compound, symmetry, case, theory, remark, E_form [eV]
AuNi5Te8, I-4m2, "neutral missing Ni atom (6-fold site), 28-atom cell, μ_i = μ_i(pure element)", PET-OMat-S (machine-learned potential), -, 1.20
FeCo5Ge3, P63/mcm, "neutral Ge antisite on the Fe site, 36-atom cell, μ_i = μ_i(pure element)", r2SCAN, "doubtful: the cells may differ in a second way, such as a distortion that only some of them made, so their differences needn't come from the stated change", 0.60
Pd5Se8, I-4m2, "neutral missing Se atom (3-fold site), 26-site supercell, μ_Pd at the Pd-rich limit", OFR2, doubtful: it includes the strain energy of another functional's geometry, 0.53
Si4C3Ge, Pm, "neutral missing Si atom (site 4 of 8), 32-atom cell, μ_i = μ_i(pure element)", r2SCAN, -, 0.92
Zr3W3Al2C4, P3m1, "neutral W antisite on the Zr site (site 3 of 3), 48-atom cell, μ_i = μ_i(pure element)", HSE06, doubtful: it includes the strain energy of another functional's geometry, 2.96
Sr4TaTi3O12, Im-3m, "neutral missing Sr atom, 40-atom cell, μ_i = μ_i(pure element)", BEEF-vdW, doubtful: it includes the strain energy of another functional's geometry, 3.45
TiMoSeTe3, P-1, "neutral missing Se atom, 24-atom cell, μ_i = μ_i(pure element)", HSE06, doubtful: it includes the strain energy of another functional's geometry, 2.16
NbWS2Se2, P3m1, "neutral W self-interstitial, 48-atom cell, μ_i = μ_i(pure element)", optB88-vdW, -, 5.05
YFe4Ni8, C2/m, "neutral Ni vacancy (10-fold site), 26-atom cell, from the pure elements", PBEsol, doubtful: it relaxed to a cell whose proportions differ from the given one's by over 8%, 1.60
ordered Ge0.6875Si0.3125, P3m1, "neutral missing Ge atom (site 2 of 11), 48-site supercell, μ_Si at the Si-rich limit", PET-OMat-S (machine-learned potential), -, 2.35
MgTi3C, Pm-3m, "neutral missing C atom, 40-atom cell, μ_i = μ_i(pure element)", LDA, doubtful: it includes the strain energy of another functional's geometry, 3.00
Pb4Sn2S3Te3, P3m1, "neutral Sn self-interstitial, 48-atom cell, μ_i = μ_i(pure element)", r2SCAN, doubtful, 2.21